PBEsol predicts that CdSnSTe (R3m) (on the lattice of PbSnSTe) has an average DOS within approximately ±0.2 eV of the Fermi level of 0.087 states/eV per atom.

r2SCAN predicts that Mo<sub>7</sub>Nb (P4/mmm, No. 123) (+2.4% shear strain between [100] and [001]) has an average DOS within approximately ±0.2 eV of the Fermi level of 0.507 states/eV per atom, a strain energy of 2.889 meV/atom and a stress in shear of 2.501 GPa.

vdW-DF-cx predicts that Li<sub>3</sub>RhLa<sub>4</sub> (Pmm2, No. 25) has an average DOS within approximately ±0.2 eV of the Fermi level of 1.071 states/eV per atom.

LDA gives CoMn<sub>2</sub>Ge (P4/mmm, No. 123) (+3% biaxial strain in the (001) plane) an average DOS within approximately ±0.2 eV of the Fermi level of 0.955 states/eV per atom, a ⟨v<sub>F</sub>⟩ of 1.885 10⁵ m/s, a spin polarisation near the Fermi level of -9.79 % and a largest atomic spin magnetic moment of 2.631 Bohr magnetons.

HSE03 predicts that rock salt InP (+0.8% uniaxial strain along [110]) has an average DOS within approximately ±0.2 eV of the Fermi level of 0.457 states/eV per atom and a ⟨v<sub>F</sub>⟩ of 7.808 10⁵ m/s.

PBEsol gives Ni<sub>2</sub>PtCo<sub>3</sub>FeMn (P2/m, No. 10) (+3.6% biaxial strain in the (001) plane, other dimensions held) an average DOS within approximately ±0.2 eV of the Fermi level of 1.059 states/eV per atom, a spin polarisation near the Fermi level of -40.78 %, a largest atomic spin magnetic moment of 3.184 Bohr magnetons, a strain energy of 41.29 meV/atom and an average in-plane stress (tensile positive) of 15.05 GPa.

AM05 predicts that TaMo<sub>4</sub>N<sub>4</sub> (I4/m, No. 87) has an average DOS within approximately ±0.2 eV of the Fermi level of 0.326 states/eV per atom.

PBEsol predicts that Cd4SSe2Te (P4/mmm) (at 3 GPa) has an average DOS within approximately ±0.2 eV of the Fermi level of 0.191 states/eV per atom.

WC predicts that Zn<sub>2</sub>Ni<sub>2</sub>NbTi (P-3m1, No. 164) (+1.5% biaxial strain in the (0001) plane) has an average DOS within approximately ±0.2 eV of the Fermi level of 0.501 states/eV per atom.

PBEsol predicts that CuNiLaSi<sub>2</sub> (P4/nmm, No. 129) (+1% biaxial strain in the (001) plane) has an average DOS within approximately ±0.2 eV of the Fermi level of 0.409 states/eV per atom, a strain energy of 1.900 meV/atom and an average in-plane stress (tensile positive) of 1.853 GPa.

r2SCAN gives Ge<sub>3</sub>Se<sub>4</sub> (C2/m, No. 12) (+1.6% biaxial strain in the (010) plane) an average DOS within approximately ±0.2 eV of the Fermi level of 0.346 states/eV per atom, a strain energy of 3.165 meV/atom and an average in-plane stress (tensile positive) of 1.450 GPa.

r2SCAN gives Sn<sub>3</sub>Pd<sub>4</sub>Au<sub>2</sub> (P-1, No. 2) (on the lattice of Au2Ag4Sn3) an average DOS within approximately ±0.2 eV of the Fermi level of 0.414 states/eV per atom.